{"formula": "Mg2PdO4", "sg": "Imma", "xc": "DFT (r2SCAN)", "formation energy per atom [eV atom⁻¹]": -1.94}
{"formula": "Ag2HgO2", "sg": "P4_32_12", "xc": "DFT (r2SCAN)", "formation energy per atom [eV atom⁻¹]": -0.27}
{"formula": "Ag6NiBr12", "sg": "R-3", "xc": "r²SCAN+U+rVV10", "formation energy per atom [eV atom⁻¹]": -0.34}
{"formula": "ScCoRhIn", "sg": "F-43m", "xc": "DFT (r2SCAN)", "formation energy per atom [eV atom⁻¹]": -0.55}
{"formula": "SrCuAtO6", "sg": "P312", "xc": "r²SCAN+U", "formation energy per atom [eV atom⁻¹]": -1.08}
{"formula": "In3UBr2Cl6", "sg": "C2/m", "xc": "r²SCAN+U", "formation energy per atom [eV atom⁻¹]": -1.39}
{"formula": "SrMg(SO4)2", "sg": "R-3", "xc": "DFT (r2SCAN)", "formation energy per atom [eV atom⁻¹]": -2.25}
{"formula": "Rb2CrTiS4", "sg": "Fddd", "xc": "r²SCAN+rVV10", "formation energy per atom [eV atom⁻¹]": -1.37}
{"formula": "Ti6CSb2", "sg": "I4/mmm", "xc": "DFT (r2SCAN)", "formation energy per atom [eV atom⁻¹]": -0.55}
{"formula": "CaLa2YBi4", "sg": "P2/m", "xc": "r²SCAN+rVV10", "formation energy per atom [eV atom⁻¹]": -1.12}
{"formula": "Zn8In", "sg": "I4/mmm", "xc": "DFT (r2SCAN)", "formation energy per atom [eV atom⁻¹]": 0.07}
{"formula": "Y2CoPt", "sg": "Amm2", "xc": "DFT (r2SCAN)", "formation energy per atom [eV atom⁻¹]": -0.67}